## gaseous HfCp, name: (cyclopentadienyl)hafnium
binary-encounter-Bethe (BEB) theory on G0W0 levels//ωB97X-D3(BJ) results
remark: not checked against measurements
50 eV total electron ionisation (EI) cross-section: 18.7 Å²
70 eV total electron ionisation (EI) cross-section: 18.8 Å²
100 eV total electron ionisation (EI) cross-section: 17.6 Å²
200 eV total electron ionisation (EI) cross-section: 13.4 Å²
500 eV total electron ionisation (EI) cross-section: 7.66 Å²
1000 eV total electron ionisation (EI) cross-section: 4.60 Å²

## gaseous Hf(OtBu)3, name: tris(tert-butoxo)hafnium
binary-encounter-Bethe (BEB) theory on G0W0 levels//ωB97X-D3(BJ) results
remark: not checked against measurements
50 eV total electron ionisation (EI) cross-section: 43.3 Å²
70 eV total electron ionisation (EI) cross-section: 45.9 Å²
100 eV total electron ionisation (EI) cross-section: 44.7 Å²
200 eV total electron ionisation (EI) cross-section: 35.6 Å²
500 eV total electron ionisation (EI) cross-section: 20.9 Å²
1000 eV total electron ionisation (EI) cross-section: 12.7 Å²

## gaseous YH(NEtMe)2, name: bis(ethylmethylamido)hydridoyttrium
binary-encounter-Bethe (BEB) theory on G0W0 levels//ωB97X-D3(BJ) results
remark: not checked against measurements
50 eV total electron ionisation (EI) cross-section: 28.1 Å²
70 eV total electron ionisation (EI) cross-section: 29.3 Å²
100 eV total electron ionisation (EI) cross-section: 28.2 Å²
200 eV total electron ionisation (EI) cross-section: 22.1 Å²
500 eV total electron ionisation (EI) cross-section: 12.8 Å²
1000 eV total electron ionisation (EI) cross-section: 7.72 Å²

## gaseous Co(acac)(CO), name: (acetylacetonato)(carbonyl)cobalt
binary-encounter-Bethe (BEB) theory on Hartree-Fock orbitals with an ωB97M-V threshold results
remark: not checked against measurements
50 eV total electron ionisation (EI) cross-section: 16.4 Å²
70 eV total electron ionisation (EI) cross-section: 18.4 Å²
100 eV total electron ionisation (EI) cross-section: 18.9 Å²
200 eV total electron ionisation (EI) cross-section: 16.3 Å²
500 eV total electron ionisation (EI) cross-section: 10.4 Å²
1000 eV total electron ionisation (EI) cross-section: 6.52 Å²

## gaseous La(NMe2)3, name: tris(dimethylamido)lanthanum
binary-encounter-Bethe (BEB) theory on Hartree-Fock orbitals with an ωB97M-V threshold results
remark: not checked against measurements
50 eV total electron ionisation (EI) cross-section: 27.7 Å²
70 eV total electron ionisation (EI) cross-section: 29.4 Å²
100 eV total electron ionisation (EI) cross-section: 28.6 Å²
200 eV total electron ionisation (EI) cross-section: 22.6 Å²
500 eV total electron ionisation (EI) cross-section: 13.2 Å²
1000 eV total electron ionisation (EI) cross-section: 8.01 Å²

## gaseous GeMe2(iPr), name: isopropyldimethylgermanium
binary-encounter-Bethe (BEB) theory on G0W0 levels//ωB97X-D3(BJ) results
remark: not checked against measurements
50 eV total electron ionisation (EI) cross-section: 19.1 Å²
70 eV total electron ionisation (EI) cross-section: 19.8 Å²
100 eV total electron ionisation (EI) cross-section: 18.8 Å²
200 eV total electron ionisation (EI) cross-section: 14.4 Å²
500 eV total electron ionisation (EI) cross-section: 8.24 Å²
1000 eV total electron ionisation (EI) cross-section: 4.94 Å²

## gaseous ZrCl2(NH2), name: amidodichlorozirconium
binary-encounter-Bethe (BEB) theory on G0W0 levels//ωB97X-D3(BJ) results
remark: not checked against measurements
50 eV total electron ionisation (EI) cross-section: 14.2 Å²
70 eV total electron ionisation (EI) cross-section: 14.7 Å²
100 eV total electron ionisation (EI) cross-section: 14.1 Å²
200 eV total electron ionisation (EI) cross-section: 10.9 Å²
500 eV total electron ionisation (EI) cross-section: 6.29 Å²
1000 eV total electron ionisation (EI) cross-section: 3.78 Å²

## gaseous LuCl, name: lutetium monochloride
binary-encounter-Bethe (BEB) theory on G0W0 levels//ωB97X-D3(BJ) results
remark: not checked against measurements
50 eV total electron ionisation (EI) cross-section: 8.86 Å²
70 eV total electron ionisation (EI) cross-section: 8.96 Å²
100 eV total electron ionisation (EI) cross-section: 8.52 Å²
200 eV total electron ionisation (EI) cross-section: 6.80 Å²
500 eV total electron ionisation (EI) cross-section: 4.33 Å²
1000 eV total electron ionisation (EI) cross-section: 2.86 Å²

## gaseous Hf(NH2)(NMe2), name: amido(dimethylamido)hafnium
binary-encounter-Bethe (BEB) theory on G0W0 levels//ωB97X-D3(BJ) results
remark: not checked against measurements
50 eV total electron ionisation (EI) cross-section: 17.6 Å²
70 eV total electron ionisation (EI) cross-section: 18.0 Å²
100 eV total electron ionisation (EI) cross-section: 17.1 Å²
200 eV total electron ionisation (EI) cross-section: 13.2 Å²
500 eV total electron ionisation (EI) cross-section: 7.62 Å²
1000 eV total electron ionisation (EI) cross-section: 4.59 Å²

## gaseous Ni(CO)3(NH3), name: amminetricarbonylnickel
binary-encounter-Bethe (BEB) theory on G0W0 levels//ωB97X-D3(BJ) results
remark: not checked against measurements
50 eV total electron ionisation (EI) cross-section: 14.7 Å²
70 eV total electron ionisation (EI) cross-section: 16.4 Å²
100 eV total electron ionisation (EI) cross-section: 17.0 Å²
200 eV total electron ionisation (EI) cross-section: 15.1 Å²
500 eV total electron ionisation (EI) cross-section: 9.86 Å²
1000 eV total electron ionisation (EI) cross-section: 6.28 Å²

## gaseous Rh(MeCp)(CO), name: carbonyl(methylcyclopentadienyl)rhodium
binary-encounter-Bethe (BEB) theory on G0W0 levels//ωB97X-D3(BJ) results
remark: not checked against measurements; a ground state's spin is unsure
50 eV total electron ionisation (EI) cross-section: 24.1 Å²
70 eV total electron ionisation (EI) cross-section: 25.4 Å²
100 eV total electron ionisation (EI) cross-section: 24.9 Å²
200 eV total electron ionisation (EI) cross-section: 20.0 Å²
500 eV total electron ionisation (EI) cross-section: 11.9 Å²
1000 eV total electron ionisation (EI) cross-section: 7.23 Å²

## gaseous RhCp(NH3), name: ammine(cyclopentadienyl)rhodium
binary-encounter-Bethe (BEB) theory on G0W0 levels//ωB97X-D3(BJ) results
remark: not checked against measurements
50 eV total electron ionisation (EI) cross-section: 25.2 Å²
70 eV total electron ionisation (EI) cross-section: 26.0 Å²
100 eV total electron ionisation (EI) cross-section: 25.0 Å²
200 eV total electron ionisation (EI) cross-section: 19.7 Å²
500 eV total electron ionisation (EI) cross-section: 11.5 Å²
1000 eV total electron ionisation (EI) cross-section: 6.97 Å²